With LAK, we obtain for the strontium hafnium zirconium oxide Sr<sub>2</sub>HfZrO<sub>6</sub> (P4/mcc) (remark: doubtful: it includes the strain energy of another functional's geometry) a ΔE relative to the I4/m configuration of 0.636 meV atom⁻¹.